Simulation summary

Within LAK on r2SCAN geometries, an O atom (bonded to 3 Ga at 1.86 to 1.95 Å) in amorphous In-Ga mixed oxide with a molar In-to-Ga ratio of 1:2 (defect-free quenched configuration #1) (remark: such values missed their lab check; a learned potential made the glass) is found to have a nuclear quadrupole coupling constant C_Q of ¹⁷O of 4.10 MHz.

H at the asymmetric 104° grain boundary (2 -3 5)/(-1 0 -1) in MnP-type NiSi (lowest arrangement found, 3.16 solute atoms per nm²) was studied in PBEsol + Landauer transport (remark: the same calculation in r2SCAN missed its lab check on pure metals' clean boundaries; the solute changed the boundary's structure; may depend on the cell's size; may not be converged), where its RA_doped − RA_clean equals -0.178 fΩ m², its Sharvin-corrected specific resistance equals 1.67 fΩ m², its average reflection probability R for electrons incident from the (2 3̄ 5) grain equals 48.4 %, its average reflection probability R for electrons incident from the (1̄ 0 1̄) grain equals 52.3 % and its Landauer–Büttiker conductance per unit area equals 0.3013 ×10¹⁵ S/m².

Within ωB97M-V//ωB97X-D3(BJ), gaseous AlF2(SMe2) (name: (dimethyl sulfide)difluoroaluminium) (remark: not checked against measurements) is found to have an adiabatic IP of 6.01 eV.

Within DFT-PBEsol, the 8-formula-unit SrTiO₃ perovskite supercell with 5 Zr substituted for Ti (one special quasirandom structure, stress-free, space group P1) (remark: not checked against measurements) is found to have a computed electronic band gap of 2.77 eV.

Within HSE06 on r2SCAN geometries, an Al atom inserted into amorphous Al₃O₃N (EF = (E_VBM + E_CBM)/2) (remark: not checked against measurements; a learned potential made the glass) is found to have a lowest-energy charge state of 3 e.

Within DFT-PBEsol, polar orthorhombic (Pca21) ZrO2 with Sr on 3.12% of the cation sites and compensating vacancies on 1.56% of the O sites ((001) film at +2% biaxial strain, one quasi-random Zr31SrO63 cell, single domain, axis 1 the long one and 3 along the polarization as counted from fluorite) (remark: not checked against measurements) is found to have an elastic constant C11 of 240 GPa, an elastic constant C22 of 328 GPa, an elastic constant C33 of 319 GPa, an elastic constant C23 of 102 GPa, an elastic constant C13 of 74 GPa and an elastic constant C12 of 74 GPa.

A C atom (bonded to 3 H and C; one of 2 alike) of intact adsorbed AlMe2(OiPr) on Ru(0001) slab with an ordered (2×2) overlayer of O adatoms in threefold hcp positions (¼ monolayer) (adsorbed at an areal density of 0.99/nm²) was studied in PBEsol ΔSCF on r2SCAN+rVV10 geometries (remark: not checked against measurements), where its core-level C 1s binding-energy shift (relative to C bonded to 3 H and C in gaseous AlMe2(OiPr), after adding the adsorbate-free surface's work function) equals -0.91 eV.

the reaction RhCl(CO)₂(g) + SiHCl₃(g) → Rh(SiCl₃)(CO)₂(g) + HCl(g) was studied in PBE0-D3(BJ)//ωB97X-D3(BJ) (remark: not checked against measurements), where its 298 K reaction enthalpy equals 7.6 kJ mol⁻¹.

the gas-phase dissociative ionization e⁻ + AlMe(NEtMe) → Al(NEtMe) + CH3⁺ + 2 e⁻ was studied in PBE0-D3(BJ)//ωB97X-D3(BJ) (remark: not checked against measurements), where its thermodynamic energy threshold E_thr at 0 K equals 11.72 eV.

gaseous SnH(OH)2 (name: hydridodihydroxotin) was studied in binary-encounter-Bethe (BEB) theory on Hartree-Fock orbitals with an ωB97M-V threshold (remark: not checked against measurements), where its total electron-impact ionization cross section at 70 eV equals 7.41 Å², its total electron-impact ionization cross section at 100 eV equals 7.32 Å², its total electron-impact ionization cross section at 200 eV equals 5.95 Å², its total electron-impact ionization cross section at 500 eV equals 3.57 Å² and its total electron-impact ionization cross section at 1000 eV equals 2.18 Å².

A Ga atom (bonded to 4 O; 3.04 Å from the defect) at interstitial H (charge -1; as H on metal; nearest metals Ga at 1.6 Å, In at 2.3 Å, Zn at 2.7 Å, Ga at 3.0 Å and Ga at 3.0 Å) in low-density amorphous InGaZnO₄ (4.75 g/cm³) was studied in HSE06 on r2SCAN geometries (remark: such values missed their lab check; a learned potential made the glass; usually not the lowest form at this charge; includes a lasting rearrangement of the glass), where its quadrupole interaction constant C_Q of the ⁷¹Ga nucleus equals 10.2 MHz.

Within DFT-r2SCAN, a random zinc-blende Zn0.75Cd0.25Se alloy is found to have a mean Bader charge on zinc atoms of 0.84 e, a mean Bader charge on cadmium atoms of 0.81 e and a mean Bader charge on selenium atoms of -0.83 e.